First-principles data

When Mo(NH)(OH)Cl₂* → Mo(OH)Cl₂* + NH* on the Mo/N-terminated β-Mo₂N(001) surface is calculated with harmonic transition-state theory on RPBE//rev-vdW-DF2 (remark: the program warned about an electronic state), the log10 of the forward rate constant in s⁻¹ (200 °C) is -2.8, the log10 of the forward rate constant in s⁻¹ (300 °C) is -0.1 and the log10 of the forward rate constant in s⁻¹ (400 °C) is 1.9.
When the reaction cyclo[CH2CH2CH2CH2CH]* → cyclo[CH2CH2CH2CHCH]* + H* on Ru(10-11) is calculated with harmonic transition-state theory on optB88-vdW//rev-vdW-DF2 (remark: the same calculation in rev-vdW-DF2 missed its lab check on barriers), the log10 of the forward rate constant in s⁻¹ (200 °C) is 12.7, the log10 of the forward rate constant in s⁻¹ (300 °C) is 12.8, the log10 of the forward rate constant in s⁻¹ (400 °C) is 12.9 and the log10 of the backward rate constant in s⁻¹ (300 °C, per site at unit coverages) is 6.9.
We ran harmonic transition-state theory on rev-vdW-DF2 on the reaction Al(N(CH3)3)* → Al* + N(CH3)3* on Al-terminated γ-TiAl(110) (remark: this method missed its lab check on barriers) and found that its log10 of the forward rate constant in s⁻¹ (200 °C) is 4.6, its log10 of the forward rate constant in s⁻¹ (300 °C) is 6.1, its log10 of the forward rate constant in s⁻¹ (400 °C) is 7.2 and its log10 of the backward rate constant in s⁻¹ (300 °C, per site at unit coverages) is 8.1.
We ran harmonic transition-state theory on RPBE//rev-vdW-DF2 on *AlCl₂F → *AlCl₂ + *F on Al₃Ta(110) (Al-terminated) and found that its log10 of the forward rate constant in s⁻¹ (200 °C) is 6.2, its log10 of the forward rate constant in s⁻¹ (300 °C) is 7.4, its log10 of the forward rate constant in s⁻¹ (400 °C) is 8.3, its log10 of the backward rate constant in s⁻¹ (300 °C, per site at unit coverages) is 12.5 and its log10 of the reaction probability per collision from the gas (300 °C) is 0.0.
We ran harmonic transition-state theory on rev-vdW-DF2 on Cl atom transfer from adsorbed SiCl₂OCH(CH₃)₂ to the Si-terminated C54-TiSi₂(111) surface, leaving SiClOCH(CH₃)₂* (remark: this method missed its lab check on barriers) and found that its log10 of the forward rate constant in s⁻¹ (200 °C) is 8.7, its log10 of the forward rate constant in s⁻¹ (300 °C) is 9.4, its log10 of the forward rate constant in s⁻¹ (400 °C) is 9.9 and its log10 of the backward rate constant in s⁻¹ (300 °C, per site at unit coverages) is 11.5.
We ran harmonic transition-state theory on RPBE//rev-vdW-DF2 on the reaction Rh(acac)(cod)* → Rh(cod)* + acac* on Rh(111) (acac: acetylacetonate, cod: 1,5-cyclooctadiene) (remark: the reactant is unbound in this method, so this means little) and found that its log10 of the forward rate constant in s⁻¹ (200 °C) is 12.9, its log10 of the forward rate constant in s⁻¹ (300 °C) is 13.1 and its log10 of the forward rate constant in s⁻¹ (400 °C) is 13.1.
We ran harmonic transition-state theory on optB88-vdW//rev-vdW-DF2 on the reaction TiCp2* + H* → Ti(Cp)* + CpH* on N/Ti-terminated TiN(100) (remark: the same calculation in rev-vdW-DF2 missed its lab check on barriers; the saddle is only one stage's, and another may be higher; DFT didn't follow the whole path) and found that its log10 of the forward rate constant in s⁻¹ (200 °C, per site at unit coverages) is 1.8, its log10 of the forward rate constant in s⁻¹ (300 °C, per site at unit coverages) is 3.7, its log10 of the forward rate constant in s⁻¹ (400 °C, per site at unit coverages) is 5.1 and its log10 of the backward rate constant in s⁻¹ (300 °C, per site at unit coverages) is 8.4.
When the conversion of surface-bound MoO₂F₂ and AlH₂ into surface-bound AlH₂F and MoO₂F on Mo(110) is calculated with harmonic transition-state theory on r2SCAN+rVV10//rev-vdW-DF2 (remark: the same calculation in rev-vdW-DF2 missed its lab check on barriers; a lower path, on which other bonds change too, may exist), the log10 of the forward rate constant in s⁻¹ (200 °C, per site at unit coverages) is 7.2, the log10 of the forward rate constant in s⁻¹ (300 °C, per site at unit coverages) is 8.1, the log10 of the forward rate constant in s⁻¹ (400 °C, per site at unit coverages) is 8.7 and the log10 of the backward rate constant in s⁻¹ (300 °C, per site at unit coverages) is -2.2.
We ran harmonic transition-state theory on optB88-vdW//rev-vdW-DF2 on CHNH* dissociation to HCN* + H* on the IrAl(110) surface exposing both Al and Ir (remark: the same calculation in rev-vdW-DF2 missed its lab check on barriers) and found that its log10 of the forward rate constant in s⁻¹ (200 °C) is -0.7, its log10 of the forward rate constant in s⁻¹ (300 °C) is 1.8, its log10 of the forward rate constant in s⁻¹ (400 °C) is 3.6 and its log10 of the backward rate constant in s⁻¹ (300 °C, per site at unit coverages) is 2.4.
When the reaction CoCp(CO)2* + H* → Co(CO)2* + CpH* on Si-terminated CoSi2(111) is calculated with harmonic transition-state theory on rev-vdW-DF2 (remark: this method missed its lab check on barriers; DFT didn't follow the whole path), the log10 of the forward rate constant in s⁻¹ (200 °C, per site at unit coverages) is -0.9, the log10 of the forward rate constant in s⁻¹ (300 °C, per site at unit coverages) is 1.5, the log10 of the forward rate constant in s⁻¹ (400 °C, per site at unit coverages) is 3.2 and the log10 of the backward rate constant in s⁻¹ (300 °C, per site at unit coverages) is -6.3.
When the reaction CH3CH2CH* → CH3CH2C* + H* on Si-terminated TiSi(210) (axes b < c < a) is calculated with harmonic transition-state theory on RPBE//rev-vdW-DF2, the log10 of the forward rate constant in s⁻¹ (200 °C) is 4.5, the log10 of the forward rate constant in s⁻¹ (300 °C) is 6.1, the log10 of the forward rate constant in s⁻¹ (400 °C) is 7.2 and the log10 of the backward rate constant in s⁻¹ (300 °C, per site at unit coverages) is 9.0.
When the reaction CH2NH* → CH2N* + H* on Si-terminated PtSi(011) (axes b < a < c) is calculated with harmonic transition-state theory on RPBE//rev-vdW-DF2, the log10 of the forward rate constant in s⁻¹ (200 °C) is 0.2, the log10 of the forward rate constant in s⁻¹ (300 °C) is 2.6, the log10 of the forward rate constant in s⁻¹ (400 °C) is 4.3, the log10 of the backward rate constant in s⁻¹ (300 °C, per site at unit coverages) is 1.8 and the log10 of the reaction probability per collision from the gas (300 °C) is -2.3.
We ran harmonic transition-state theory on r2SCAN+rVV10//rev-vdW-DF2 on the reaction SiFCH3* → CH3* + SiF* on Si-terminated IrSi(011) (axes b < a < c) (remark: the same calculation in rev-vdW-DF2 missed its lab check on barriers) and found that its log10 of the forward rate constant in s⁻¹ (200 °C) is 3.0, its log10 of the forward rate constant in s⁻¹ (300 °C) is 4.7, its log10 of the forward rate constant in s⁻¹ (400 °C) is 5.9 and its log10 of the backward rate constant in s⁻¹ (300 °C, per site at unit coverages) is 5.9.
When the reaction Nb(N(CH3)2)5* + H* → Nb(N(CH3)2)4* + HN(CH3)2* on Si-terminated NbSi2(10-12) is calculated with harmonic transition-state theory on r2SCAN+rVV10//rev-vdW-DF2 (remark: the same calculation in rev-vdW-DF2 missed its lab check on barriers; the saddle is only one stage's, and another may be higher; DFT didn't follow the whole path), the log10 of the forward rate constant in s⁻¹ (200 °C, per site at unit coverages) is 7.7, the log10 of the forward rate constant in s⁻¹ (300 °C, per site at unit coverages) is 8.6, the log10 of the forward rate constant in s⁻¹ (400 °C, per site at unit coverages) is 9.2 and the log10 of the backward rate constant in s⁻¹ (300 °C, per site at unit coverages) is -4.6.
We ran harmonic transition-state theory on r2SCAN+rVV10//rev-vdW-DF2 on CH₂C(CH₂)O* + O* → CH₂C(CH)O* + OH* on Cu(111) (remark: the same calculation in rev-vdW-DF2 missed its lab check on barriers) and found that its log10 of the forward rate constant in s⁻¹ (200 °C, per site at unit coverages) is 0.8, its log10 of the forward rate constant in s⁻¹ (300 °C, per site at unit coverages) is 2.9, its log10 of the forward rate constant in s⁻¹ (400 °C, per site at unit coverages) is 4.4 and its log10 of the backward rate constant in s⁻¹ (300 °C, per site at unit coverages) is 6.3.
We ran harmonic transition-state theory on r2SCAN+rVV10//rev-vdW-DF2 on the reaction Al(CH3CH(CH2)CH3)2(EtCp)* → Al(CH3CH(CH2)CH3)(EtCp)* + CH3CH(CH2)CH3* on Al/Co-terminated CoAl(110) (remark: the same calculation in rev-vdW-DF2 missed its lab check on barriers; the program warned about an electronic state; the slab's lower magnetic state isn't used) and found that its log10 of the forward rate constant in s⁻¹ (200 °C) is 9.6, its log10 of the forward rate constant in s⁻¹ (300 °C) is 10.1, its log10 of the forward rate constant in s⁻¹ (400 °C) is 10.5, its log10 of the backward rate constant in s⁻¹ (300 °C, per site at unit coverages) is 3.9 and its log10 of the reaction probability per collision from the gas (300 °C) is 0.0.
When the reaction (Cp)* → CHCHCHCHCH* on Ni-terminated δ-Ni2Si(100) (axes b < a < c) is calculated with harmonic transition-state theory on optB88-vdW//rev-vdW-DF2 (remark: the same calculation in rev-vdW-DF2 missed its lab check on barriers), the log10 of the forward rate constant in s⁻¹ (200 °C) is 0.7, the log10 of the forward rate constant in s⁻¹ (300 °C) is 2.7, the log10 of the forward rate constant in s⁻¹ (400 °C) is 4.1 and the log10 of the backward rate constant in s⁻¹ (300 °C) is 10.9.
When the reaction Ni(acac)2* → Ni(CH3C(O)CC(CH3)O)(acac)* + H* on Al/Ni-terminated NiAl(110) precovered with 1.2 acac per nm² (1.64 nm² cell, acac: acetylacetonate) is calculated with harmonic transition-state theory on optB88-vdW//rev-vdW-DF2 (remark: the same calculation in rev-vdW-DF2 missed its lab check on clean surfaces' barriers; may be too fast, as any rise to the separated fragments isn't counted), the log10 of the forward rate constant in s⁻¹ (200 °C) is -5.0, the log10 of the forward rate constant in s⁻¹ (300 °C) is -2.2 and the log10 of the forward rate constant in s⁻¹ (400 °C) is -0.3.
We ran harmonic transition-state theory on RPBE//rev-vdW-DF2 on the reaction CH2CHCH2* → CH2CCH2* + H* on Ir(111) and found that its log10 of the forward rate constant in s⁻¹ (200 °C) is 8.7, its log10 of the forward rate constant in s⁻¹ (300 °C) is 9.3, its log10 of the forward rate constant in s⁻¹ (400 °C) is 9.8 and its log10 of the backward rate constant in s⁻¹ (300 °C, per site at unit coverages) is 8.8.
We ran harmonic transition-state theory on RPBE//rev-vdW-DF2 on the reaction tmm* → CH2C(CH)CH2* + H* on N-terminated ε-TaN(10-11) (tmm: trimethylenemethane) and found that its log10 of the forward rate constant in s⁻¹ (200 °C) is 4.2, its log10 of the forward rate constant in s⁻¹ (300 °C) is 5.7, its log10 of the forward rate constant in s⁻¹ (400 °C) is 6.8 and its log10 of the backward rate constant in s⁻¹ (300 °C, per site at unit coverages) is 3.2.
We ran harmonic transition-state theory on rev-vdW-DF2 on *HN(CH₃)₂ → *N(CH₃)₂ + *H on Mo₅Si₃(110) (Si-terminated) (remark: this method missed its lab check on barriers) and found that its log10 of the forward rate constant in s⁻¹ (200 °C) is 6.4, its log10 of the forward rate constant in s⁻¹ (300 °C) is 7.6, its log10 of the forward rate constant in s⁻¹ (400 °C) is 8.5, its log10 of the backward rate constant in s⁻¹ (300 °C, per site at unit coverages) is 0.1 and its log10 of the reaction probability per collision from the gas (300 °C) is -0.8.
We ran harmonic transition-state theory on RPBE//rev-vdW-DF2 on NH₃* dissociation to NH₂* + H* on the HfN(100) surface exposing both Hf and N (remark: the program warned about an electronic state) and found that its log10 of the forward rate constant in s⁻¹ (200 °C) is 2.2, its log10 of the forward rate constant in s⁻¹ (300 °C) is 3.9, its log10 of the forward rate constant in s⁻¹ (400 °C) is 5.1, its log10 of the backward rate constant in s⁻¹ (300 °C, per site at unit coverages) is -0.3 and its log10 of the reaction probability per collision from the gas (300 °C) is -6.6.
We ran harmonic transition-state theory on rev-vdW-DF2 on the dissociation of adsorbed Al(C₂H₅)₃ into adsorbed Al(C₂H₅)₂ and C₂H₅ on the Al-terminated RuAl(100) surface precovered with 14.9 aluminum atoms per nm² (1.07 nm² cell) (remark: this method missed its lab check on clean surfaces' barriers; an adsorbed state may be short-lived; the layer is metastable; no saddle, as the path falls straight to the products; may be too fast, as any rise to the separated fragments isn't counted) and found that its log10 of the forward rate constant in s⁻¹ (200 °C) is 12.4, its log10 of the forward rate constant in s⁻¹ (300 °C) is 12.3 and its log10 of the forward rate constant in s⁻¹ (400 °C) is 12.3.
We ran harmonic transition-state theory on rev-vdW-DF2 on the reaction Ni(Me-amd)* + H* → Ni* + HMe-amd* on Ni/Si-terminated NiSi(111) (HMe-amd: N,N'-dimethylacetamidine, Me-amd: N,N'-dimethylacetamidinate) (remark: this method missed its lab check on barriers; the saddle is only one stage's, and another may be higher; DFT didn't follow the whole path) and found that its log10 of the forward rate constant in s⁻¹ (200 °C, per site at unit coverages) is -2.4, its log10 of the forward rate constant in s⁻¹ (300 °C, per site at unit coverages) is 0.3, its log10 of the forward rate constant in s⁻¹ (400 °C, per site at unit coverages) is 2.2 and its log10 of the backward rate constant in s⁻¹ (300 °C, per site at unit coverages) is 4.7.